Calculations on Ga3Al2P2Sb3 in Cm with N12-SX yield a calculated minimum direct energy gap of 1.427 eV. Calculations on a thin (112̄0)-oriented layer of CuMgAs (thickness: approx. 8 Å, indexing: ordered cell) with HSEsol+SOC yield a calculated minimum direct energy gap of 0.661 eV.